reaction Co(acac)* → Co* + acac* on Co(0001), acac: acetylacetonate / harmonic transition-state theory on r2SCAN+rVV10//rev-vdW-DF2 (remark: the same calculation in rev-vdW-DF2 missed its lab check on barriers; the saddle has no imaginary mode on a rigid slab) / log₁₀ of the forward rate constant kf (s⁻¹) at 200 °C 5.8 / log₁₀ of the forward rate constant kf (s⁻¹) at 300 °C 6.9 / log₁₀ of the forward rate constant kf (s⁻¹) at 400 °C 7.7 / 300 °C reverse rate constant per site at unit coverages, log10(k/s⁻¹) 7.4
surface reaction Al(C2H5)2(acac)(ads) → Al(C2H5)2(ads) + acac(ads) on Al/Rh-terminated RhAl(110), acac: acetylacetonate / harmonic transition-state theory on optB88-vdW//rev-vdW-DF2 (remark: the same calculation in rev-vdW-DF2 missed its lab check on barriers; only an estimate, as no saddle converged) / log₁₀ of the forward rate constant kf (s⁻¹) at 200 °C 2.2 / log₁₀ of the forward rate constant kf (s⁻¹) at 300 °C 4.3 / log₁₀ of the forward rate constant kf (s⁻¹) at 400 °C 5.9 / 300 °C reverse rate constant per site at unit coverages, log10(k/s⁻¹) 10.6 / log10 of the reaction probability per gas-surface collision at 300 °C -2.0
the reaction CH2CHO* → CH2CO* + H* on Cu(111) / harmonic transition-state theory on RPBE//rev-vdW-DF2 / log₁₀ of the forward rate constant kf (s⁻¹) at 200 °C 6.5 / log₁₀ of the forward rate constant kf (s⁻¹) at 300 °C 7.9 / log₁₀ of the forward rate constant kf (s⁻¹) at 400 °C 8.8 / 300 °C reverse rate constant per site at unit coverages, log10(k/s⁻¹) 8.4
*CH3C(CH)CH3 → *CH3C(C)CH3 + *H over Mo(110) / harmonic transition-state theory on optB88-vdW//rev-vdW-DF2 (remark: the same calculation in rev-vdW-DF2 missed its lab check on barriers) / log₁₀ of the forward rate constant kf (s⁻¹) at 200 °C 10.2 / log₁₀ of the forward rate constant kf (s⁻¹) at 300 °C 10.9 / log₁₀ of the forward rate constant kf (s⁻¹) at 400 °C 11.4 / 300 °C reverse rate constant per site at unit coverages, log10(k/s⁻¹) 5.5